crystal & symmetry & system & method & remark & result \\
\hline
ScNbO4 & Pnc2 & Cl on O's site, site 4c at 0.19 0.21 0.29 & r2SCAN with HSE06 band edges & further charges may be stable & transition level below conduction band (+1/0) 0.74 eV \\
zinc-blende Ge0.5Si0.5 & - & point defect Al_Ge & HSE & this method failed its lab check on such levels & transition level below conduction band (0/-1) 1.07 eV \\
Ca3Ti2O7 & Cmc21, #36 & point defect Ti_Ca, site 8b at 0.19 0.24 0.08 & DD-RSH-CAM & further charges may be stable & transition level below conduction band (+2/+1) 0.87 eV \\
monoclinic Ba2BiSbO6 & - & point defect F_O, site 8j at 0.03 0.27 0.3 & r2SCAN with HSE06 band edges & - & transition level below conduction band (+1/-1) 0.46 eV \\